## MgO (Fm-3m), N on O's site next to Ti on Mg's site, charge -1, spin 1, about C2 symmetry, nucleus: Ti with 1 N at 2.08 Å and 5 O at 2.19 to 2.20 Å, part of the defect and with the most spin
HSE06 hybrid DFT results
remark: transition-metal guests' couplings missed their lab check; much of the isotropic part may be the PAW potential's error; the orbital term is left out, and may be large
isotropic part of the ⁴⁷Ti hyperfine tensor: 38.5 MHz

## rutile TiO₂ (P4₂/mnm, #136), gallium-gallium pair (Ga_Ti–Ga_Ti), charge -1, spin 1/2, about C2 symmetry, nucleus: Ti with 6 O at 1.82 to 2.16 Å, 2.16 Å from the atom with the most spin
PBEsol on HSE06 geometries results
remark: this charge is never the stable one
isotropic part of the ⁴⁷Ti hyperfine tensor: 1.68 MHz
A_dip(⁴⁷Ti) (A∥ = A_iso + 2A_dip): -0.14 MHz
nuclear quadrupole coupling constant CQ of ⁴⁷Ti: -6.84 MHz
∫(ρ↑ − ρ↓) dV over the atom's Voronoi cell: -0.018 electrons

## HfZrO4 (Pc), F on O's site next to Ti on Hf's site, polar orthorhombic phase, Hf and Zr in alternate (001) planes, charge -1, spin 1, on the O site with 2 Hf and 1 Zr at a mean 2.11 Å, about C1 symmetry, nucleus: Ti with 6 O at 2.16 to 2.40 Å and 1 F at 2.19 Å, part of the defect and with the most spin
HSE06 hybrid DFT results
remark: transition-metal guests' couplings missed their lab check; much of the isotropic part may be the PAW potential's error; the orbital term is left out, and may be large
isotropic part of the ⁴⁷Ti hyperfine tensor: 42.6 MHz

## tetragonal SrTiO3 (I4/mcm), F on O's site next to Mg on Ti's site, charge 0, spin 1/2, on the O site with 4 Sr and 2 Ti at a mean 2.49 Å, about C1 symmetry, nucleus: Ti with 6 O at 1.85 to 2.09 Å, 2.02 Å from the atom with the most spin
DD-PBE0 on HSE06 geometries results
remark: this charge is never the stable one; some of the distortion may be the host's own
isotropic part of the ⁴⁷Ti hyperfine tensor: 3.46 MHz
A_dip(⁴⁷Ti) (A∥ = A_iso + 2A_dip): -0.25 MHz
nuclear quadrupole coupling constant CQ of ⁴⁷Ti: 16.0 MHz
∫(ρ↑ − ρ↓) dV over the atom's Voronoi cell: -0.031 electrons